Calculated properties

## Fr2Si4O9 in P-1, (011) surface
r2SCAN results
surface formation energy: 0.3 J m-2

## ZnS in Pnma, (001) surface plane
r²SCAN+D4 results
surface formation energy: 0.4 J m-2

## pyrochlore Y2Ti2O7 in Fd-3m, (331) surface plane
r2SCAN results
surface formation energy: 1.3 J m-2

## KBaYWO6 in F-43m, (210) surface
r2SCAN results
surface formation energy: 1.2 J m-2

## Cs3As4OCl6F7 in P1, (1-21) surface plane
r2SCAN results
surface formation energy: 0.1 J m-2

## ZnSi2Se in R3m, (01-12) surface plane
r2SCAN results
remark: may be polar
surface formation energy: 1.0 J m-2

## KBa3O2 in Pmmn, (012) surface plane
r2SCAN results
surface formation energy: 0.2 J m-2

## LaNiBi in F-43m, (310) surface plane, non-spin-polarized
r2SCAN results
surface formation energy: 0.9 J m-2

## InSb3O6 in C2, (110) surface plane
r²SCAN+rVV10 results
surface formation energy: 0.7 J m-2

## RbPbAt3 in R3c, (21-31) surface plane
r²SCAN+rVV10 results
remark: perhaps lowered by a distortion
surface formation energy: 0.2 J m-2

## CaTiNiPtBi2 in I212121, (011) surface, no spin
r2SCAN results
surface formation energy: 1.0 J m-2

## Fe5CoB2 in Pmn21, (201) surface plane
r2SCAN results
surface formation energy: 2.6 J m-2

## Sr6Ca2ScO9 in P-31m, (10-12) surface plane
r2SCAN results
surface formation energy: 0.7 J m-2

## LaV3O9 in P21/m, (101) surface plane
r2SCAN results
surface formation energy: 0.5 J m-2

## Mg4P6N12Te in P63mc, (10-10) surface plane
r2SCAN results
surface formation energy: 1.2 J m-2

## RbIrNbO6 in P2, (101) surface plane
r2SCAN results
remark: may be polar
surface formation energy: 0.7 J m-2